Compound	Symmetry	Case	Method	Remark	Result
Cr5V4	I4/mmm	(110) surface, thickness t = 12.2 Å	DFT (LDA)	-	density of states within about 0.2 eV of the Fermi level 0.920 states/eV per atom
RhTa2Zr2	I4/mmm	-	hybrid DFT (HSE06)	-	density of states within about 0.2 eV of the Fermi level 0.774 states/eV per atom
S2Sc5	C2/c	(001) surface, thickness t = 9.3 Å	hybrid DFT (HSE06)	-	density of states within about 0.2 eV of the Fermi level 0.835 states/eV per atom
Al2Hf2Ni3Pd	P3m1	-	r²SCAN+rVV10	-	density of states within about 0.2 eV of the Fermi level 0.558 states/eV per atom
Au2In3PtY3	P-62m	(10-10) surface, thickness t = 19.9 Å	DFT-PBEsol	doubtful	density of states within about 0.2 eV of the Fermi level 0.644 states/eV per atom
Mo2S6Ta	Cm	2D sheet, 2-layer	vdW-DF-cx	-	density of states within about 0.2 eV of the Fermi level 0.315 states/eV per atom
Ag6Mg8Sn	-	thin film exposing the (10-11) face, film thickness ~13 Å, plane indexed on the ordered lattice, Pd replacing the outermost Ag atoms	DFT (r2SCAN)	-	density of states within about 0.2 eV of the Fermi level 0.382 states/eV per atom
Co4Ir3Rh	R3m	(11-20) surface, thickness t = 4.0 Å	DFT (r2SCAN)	doubtful	density of states within about 0.2 eV of the Fermi level 0.959 states/eV per atom; spin polarisation near the Fermi level -27.64 %; largest spin moment on one atom 2.134 μB
ordered Hf0.5Zr1.5N	Amm2	(010) surface, thickness t = 11.4 Å	DFT (LDA)	-	density of states within about 0.2 eV of the Fermi level 0.724 states/eV per atom
Fe3Hf2Sn	P6_3/mmc	(10-10) surface, thickness t = 13.1 Å	DFT (r2SCAN)	-	density of states within about 0.2 eV of the Fermi level 0.551 states/eV per atom; spin polarisation near the Fermi level -5.70 %; largest spin moment on one atom 2.835 μB
HfCuGeSi	P4/nmm	(100) surface, 11.1 Å film	TASK	-	density of states within about 0.2 eV of the Fermi level 0.374 states/eV per atom
RuRh	P-3m1	(10-10) surface, 9.3 Å film	HISS	-	density of states within about 0.2 eV of the Fermi level 0.729 states/eV per atom
TeTi2	I4/mmm	-	DFT (r2SCAN)	-	density of states within about 0.2 eV of the Fermi level 0.681 states/eV per atom; mean Fermi velocity 4.105 10⁵ m/s
AgCu5Pt4	P4/mmm	(101) surface, thickness t = 8.1 Å	DFT (r2SCAN)	-	density of states within about 0.2 eV of the Fermi level 0.705 states/eV per atom
AgHfNb	-	thin film exposing the (100) face, thickness ≈ 8 Å	DFT-PBEsol	-	density of states within about 0.2 eV of the Fermi level 0.839 states/eV per atom
La2Mg4PdPt	Amm2	(010) surface, thickness t = 8.5 Å	DFT-PBEsol	-	density of states within about 0.2 eV of the Fermi level 0.776 states/eV per atom
C4NbTa2Ti	I-4m2	(100) surface, thickness t = 4.4 Å	DFT (r2SCAN)	doubtful	density of states within about 0.2 eV of the Fermi level 0.430 states/eV per atom
FeRhTi4	P4/mmm	(101) surface, thickness t = 5.7 Å	DFT-PBEsol	-	density of states within about 0.2 eV of the Fermi level 1.047 states/eV per atom
GaNbZn	P4/nmm	-	HISS	-	density of states within about 0.2 eV of the Fermi level 0.166 states/eV per atom
CSiZr2	Pmn2_1	(100) surface, thickness t = 4.8 Å	DFT (r2SCAN)	-	density of states within about 0.2 eV of the Fermi level 0.658 states/eV per atom
CoRh	P-3m1	(10-10) surface, thickness t = 4.5 Å	SOGGA	-	density of states within about 0.2 eV of the Fermi level 1.441 states/eV per atom; spin polarisation near the Fermi level -24.92 %; largest spin moment on one atom 1.882 μB
Co5Mo	P-62m	(10-10) surface, thickness t = 15.1 Å	hybrid DFT (HSE06)	-	density of states within about 0.2 eV of the Fermi level 0.327 states/eV per atom; spin polarisation near the Fermi level 26.84 %; largest spin moment on one atom 2.122 μB
Pt2Ni8Ga	C2/m	(110) surface, 10.4 Å film	hybrid DFT (HSE06)	-	density of states within about 0.2 eV of the Fermi level 0.242 states/eV per atom; spin polarisation near the Fermi level -7.15 %; largest spin moment on one atom 1.105 μB
Ta6Nb5	C2/m	(001) surface, 18.5 Å film	DFT-PBEsol	-	density of states within about 0.2 eV of the Fermi level 1.358 states/eV per atom
CaIn2Ni2	C2/m	(110) surface, thickness t = 11.1 Å	MS-PBEl	-	density of states within about 0.2 eV of the Fermi level 0.663 states/eV per atom
Ge2NbTi2	P4/mbm	(100) surface, thickness t = 13.6 Å	DFT (LDA)	-	density of states within about 0.2 eV of the Fermi level 0.817 states/eV per atom
AlGa2La4	R-3m	-	WC	-	density of states within about 0.2 eV of the Fermi level 1.081 states/eV per atom
CaCoGe2Mn	I-4m2	(100) surface, thickness t = 5.9 Å	HSEsol	-	density of states within about 0.2 eV of the Fermi level 0.246 states/eV per atom; largest spin moment on one atom 3.823 μB
Cu2La2Mg	P4/mbm	(101) surface, thickness t = 3.5 Å	DFT-PBEsol	-	density of states within about 0.2 eV of the Fermi level 1.415 states/eV per atom
Pd3Pt4	Immm	(010) surface, thickness t = 5.9 Å	DFT (LDA)	-	density of states within about 0.2 eV of the Fermi level 2.120 states/eV per atom
InTi4	-	thin film exposing the (010) face, t_film ≈ 8 Å, surface ∥ parent {001}_tet	hybrid DFT (HSE06)	doubtful: the cells may be in different spin or electronic states, so their differences needn't come from the stated change	density of states within about 0.2 eV of the Fermi level 1.099 states/eV per atom
CaPt4Ge2	P42/mnm	(001) surface, 9.8 Å film	r²SCAN+SOC	doubtful	density of states within about 0.2 eV of the Fermi level 0.410 states/eV per atom